adsorbate-free β-phase Mo₂N(001), ordered monolayer of the amine C18H39N (R-NH2 → RNH2*, R = octadecyl), coverage 3.69 molecules nm⁻², 2 per surface cell
functional: rev-vdW-DF2
remark: r2SCAN+rVV10's magnetism here may be an artefact
count of tail torsion angles in the gauche state: 0 per cell
average number of bonds anchoring the adsorbate to the surface: 1 per molecule
mean bond length between adsorbate N and surface Mo: 2.29 Å

bare bixbyite In2O3(111), Cl atom (in Cl3Zr; bonded to Zr) of reacted ZrCl4 (split into Cl3Zr (on In and O) and Cl (on In)), coverage 0.56 per nm²
functional: r2SCAN ΔSCF on r2SCAN+rVV10 geometries
remark: not checked against measurements; other products may be lower
EB(Cl 2p3/2) − EB(Cl 2p3/2, Cl bonded to Zr in ZrCl₄ gas): -2.36 eV
ΔBE_initial(Cl 2p3/2) vs. Cl bonded to Zr in ZrCl₄(g): -1.22 eV
Cl 2p3/2 core-level shift minus its initial-state part, relative to Cl bonded to Zr in gas-phase ZrCl₄: -1.14 eV

CH₃N(CH₃)CH₂CH₂NCH₂* → CH₃N(CH₃)CH₂CH₂NCH* + H* on the Al-terminated Ni₂Al₃(101̄1) surface
functional: harmonic transition-state theory on rev-vdW-DF2
remark: this method missed its lab check on barriers
log10 of the rate constant of the forward reaction in s⁻¹ at 200 °C: 6.7
log10 of the rate constant of the forward reaction in s⁻¹ at 300 °C: 7.8
log10 of the rate constant of the forward reaction in s⁻¹ at 400 °C: 8.6
log10 kb (s⁻¹ per site, unit coverages) at 300 °C: 4.8
log10 of the reactive sticking probability at 300 °C: 0.0

4H-SiC in P6₃mc, complex of a substitutional P impurity at the C site and a substitutional Ti impurity at the Si site, 4H polytype, charge 0, spin 1/2, on the quasi-cubic site of C and the quasi-cubic site of Si, about Cs symmetry, nucleus: Si with 4 C at 1.83 to 1.90 Å, 3.23 Å from the atom with the most spin, mean of 2 alike
functional: r2SCAN on HSE06 geometries
remark: not fully relaxed; the isotropic part lacks core polarization
isotropic part of the ²⁹Si hyperfine tensor: -17.9 MHz
²⁹Si anisotropic hyperfine parameter b (with A∥ = a + 2b): -1.06 MHz